Computed values

We ran r²SCAN+rVV10 on MoO2Br2 adsorbed on a full inhibitor layer of acetic acid (bound by AcOH + NH2* → C2H3O2* + NH3; 4.3 per nm²) on amorphous Si3N4 with 4.3 NH2 and 4.3 NH per nm² (1.16 nm² cell) (remark: one patch of a glass that a learned potential made; the slab has a lower form) and found that its nearest-neighbor distance from the molecule's O to surface H is 2.04 angstrom, its nearest-neighbor distance from the molecule's Mo to surface N is 2.25 angstrom, its precursor Mo height above the top non-hydrogen atom of the undisturbed layer is -0.9 angstrom and its sum of the Bader net atomic charges over the adsorbed molecule is -0.20 e.
We ran r²SCAN+rVV10 on tricarbonyl(cycloheptatriene)molybdenum adsorbed on amorphous SiO2 with 4.1 OH per nm² (1.45 nm² cell) (remark: one patch of a glass that a learned potential made; the slab has a lower form) and found that its nearest-neighbor distance from the molecule's O to surface H is 1.80 angstrom, its max. Δd/d0 of the molecule's Mo-C bonds on adsorption is 3 % and its sum of the Bader net atomic charges over the adsorbed molecule is 0.03 e.
We ran r²SCAN+rVV10 on MoO2Cl2 adsorbed on a full inhibitor layer of methanesulfonic acid (bound by MeSO3H + OH* → CH3SO3* + H2O; 3.6 per nm²) on a-Al2O3 with an OH site density of 7.2 sites/nm² (1.11 nm² periodic slab model) (remark: one patch of a glass that a learned potential made; the slab has a lower form) and found that its nearest-neighbor distance from the molecule's O to surface H is 1.72 angstrom, its d(Mo_mol···O_inh), shortest is 2.29 angstrom, its precursor Mo height above the top non-hydrogen atom of the undisturbed layer is 0.0 angstrom and its sum of the Bader net atomic charges over the adsorbed molecule is -0.05 e.